Task: estimate the optPBE-vdW result for BaCa2AlO4F (I4/mcm, no. 140).
Answer: computed smallest direct gap 4.844 eV

Q: What does GFN1-xTB (tight binding) give for Ga2Al3As4Sb (Imm2, no. 44) (remark: without LO-TO splitting)?
A: The highest zone-center phonon is 366 cm-1.

Task: estimate the MACE-MPA-0 (machine-learned potential) result for NbMnNi2 (I4/mmm, no. 139) (on the lattice of MoMnNi2).
Answer: shear modulus (Hill average) 92.75 GPa, Young's modulus (Hill average) 242.3 GPa, elastic constant C11 253.6 GPa, elastic constant C12 171.6 GPa, elastic constant C13 170.3 GPa and elastic constant C33 371.7 GPa

Task: estimate the MACE-MPA-0 (machine-learned potential) result for Mn4CdGaC2 (P-6m2, no. 187).
Answer: elastic constant C44 54.72 GPa, Poisson's ratio (Hill average) 0.229, longitudinal speed of sound in a polycrystal 5.129 km/s, transverse speed of sound in a polycrystal 3.042 km/s and elastic Debye temperature 439.3 K

Task: estimate the PET-OMAD-S (machine-learned potential) result for LuZrInAl (P4mm, no. 99).
Answer: volume 21.2 Å³/atom

Task: estimate the DFT (PBEsol) result for AgPtCu2 (P2/c).
Answer: density of states within about 0.2 eV of the Fermi level 0.375 states/eV per atom

Task: estimate the HSE06 hybrid DFT result for Cu2Mo2O7 (P-1, no. 2) (remark: doubtful).
Answer: electron effective mass 2.41 m_e

Q: What does r2SCAN-L give for Sr2WTiO6 (C2/m, no. 12)?
A: The computed band gap is 0.00 eV.